| Formula | Space group | Functional | Remark | Result |
|---|---|---|---|---|
| Ag2 O7 P2 | C2/c | r²SCAN | - | ΔE_hull 0.0 meV per atom; cohesive energy of the solid 4.52 eV per atom; ρ_calc 4.37 g/cm3 |
| F12 Np2 Sr1 | I4/mcm | r²SCAN | - | ΔE_hull 2 meV per atom; cohesive energy of the solid 5.15 eV per atom; ρ_calc 5.40 g/cm3; formation energy E_f calculated with spin–orbit coupling (SOC) -3.765 eV per atom |
| Cl2 F1 Pr1 | P63/mmc | r2SCAN+rVV10 | 4f levels left out | ΔE_hull 38 meV per atom; ρ_calc 4.11 g/cm3 |
| La3 O8 Pb1 V1 | Cmcm | r²SCAN | - | ΔE_hull 0.0 meV per atom; cohesive energy of the solid 6.39 eV per atom; ρ_calc 6.38 g/cm3; formation energy E_f calculated with spin–orbit coupling (SOC) -3.140 eV per atom |